When Tl2Hg2Cd4Te7 (space group P42nm) (temperature: 300) is calculated with Boltzmann equation in PET-MAD, on a structure that the potential relaxed and DFT didn't, the average phonon linewidth-to-frequency ratio at 300 K from the Boltzmann transport equation with a machine-learned interatomic potential is 10.54 %.
When the (01-12) facet of CoCu (space group P-3m1) is calculated with r2SCAN, the workfunction is 4.97 eV.
We ran r2SCAN on the (1 3 1) facet of LuHf3C4 (space group Cmmm) and found that its workfunction is 2.95 eV.
When Mg3In2B2 (space group R-3m) is calculated with r2SCAN, the total magnetic moment per atom is 0.00 μB/atom.
We ran r²SCAN+U on pyrochlore Dy2V2O7 (remark: 4f moments left out) and found that its total magnetic moment per atom is 0.18 μB/atom.
When AgCu3O4 (space group P42/m) is calculated with r²SCAN+U, the volumetric mass density is 6.90 g cm⁻³ and the decomposition energy ΔE_d (compound minus competing phases) is 43 meV per atom.
We ran r2SCAN on TaZn3 (space group Pm-3m) and found that its bulk elastic modulus is 146 GPa.
When BaCO3 (space group Pmmn) is calculated with HSE06, the static ε_r is 17.3. In experiments on BaCO3 (phase not stated), the static permittivity is 8.53 (291 K, at 0.2 MHz).
We ran PBEsol+U on BaCo(SO4)2 (space group P4/ncc) (remark: with a line 89% as strong at 1090 cm⁻¹) and found that its wavenumber of the most intense infrared absorption band is 986 1/cm.
When BaZnSnS4 (space group Ama2) is calculated with r²SCAN+rVV10 (remark: without LO-TO splitting), the highest-frequency Γ mode without LO–TO splitting is 391 1/cm.
When Sc2HfIr3 (space group Cmmm) is calculated with r2SCAN, the formation energy per atom is -1.08 eV atom⁻¹.
When MgNiO2 (space group R-3m) (temperature: 300, grain: 20) is calculated with HSE06, the relative contribution of four-phonon processes to the scattering of heat-carrying modes at 300 K, from the Boltzmann transport equation with HSE06 is 6.1 % and the HSE06 BTE mean free path Λ_50 at 50% thermal conductivity accumulation at 300 K is 44.4 nm.